Computed values

At the r2SCAN+SOC level, a (001) slab of monoclinic Pt₃Sn₄ in C2/m (film thickness 10.8 Å) shows a density of states within about 0.2 eV of the Fermi level of 0.475 states/eV per atom.
At the GGA-PBEsol level, the (100) surface of ScNi2Ge2 in I4/mmm (3.9 Å film) shows a density of states within about 0.2 eV of the Fermi level of 0.667 states/eV per atom.